DFT results

Crystal & Space group & System & Method & Remark & Result \\
\hline
ThFe$_{4}$P$_{12}$ & Im$\bar{3}$ & - & DFT (PBEsol) & - & incompressibility 181 GPa \\
Rh$_{5}$Ge$_{2}$Bi & Pbam & - & r2SCAN+rVV10 & - & density 11.64 g/cm3; signed distance to the hull of all other phases (positive above) 163 meV atom⁻¹; E$_{coh}$ 5.22 eV per atom; density of states at the Fermi energy 0.41 per eV per atom \\
InW$_{2}$N$_{3}$ & P$\bar{6}$m2 & - & r2SCAN+rVV10 & - & shear modulus 118 GPa; Young's modulus of elasticity 307 GPa \\
Mn3Re2O10 & R-3m & - & r2SCAN+rVV10 & - & density 4.82 g/cm3; signed distance to the hull of all other phases (positive above) 164 meV atom⁻¹; E$_{coh}$ 5.44 eV per atom \\
HgZnSn$_{2}$P$_{4}$(114) slab & I$\bar{4}$2m & - & r2SCAN meta-GGA & may be polar & γ$_{surf}$ 0.7 J/m^2 \\
Cd2V2O7 & I41md & (111) surface & r2SCAN+U & may be polar & γ$_{surf}$ 1.0 J/m^2 \\
LuYO2(O2) & Cm & - & an optimally tuned hybrid with spin-orbit coupling & - & calculated VBM–CBM gap 7.1 eV \\
KAs(100) slab & P2$_{1}$2$_{1}$2$_{1}$ & - & r2SCAN meta-GGA & - & γ$_{surf}$ 0.3 J/m^2 \\